Simulation summary

DFT (r2SCAN) predicts that Ir2SbAsTe2 (Pc, No. 7) has a net spin moment of 0.0 μB per atom.
DFT (r2SCAN) predicts that SrEuNI (C2/m, No. 12) has a net spin moment of 1.8 μB per atom.
r2SCAN+rVV10 predicts that Sr2IrH5 (I4mm, No. 107) has a net spin moment of 0.0 μB per atom.
DFT (r2SCAN) predicts that U6Si5 (C2/m, No. 12) has a net spin moment of 0.0 μB per atom.
r2SCAN0 predicts that Cs2KYCl6 (Fm-3m) has a net spin moment of 0.0 μB per atom.
r2SCAN+rVV10 gives BiPO4 (I4_1/amd, No. 141) a net spin moment of 0.0 μB per atom.
DFT (r2SCAN) gives LaPtAl (P2_1/c, No. 14) a net spin moment of 0.0 μB per atom.
LAK gives Na5ZnSiP (Pmm2, No. 25) a net spin moment of 0.0 μB per atom.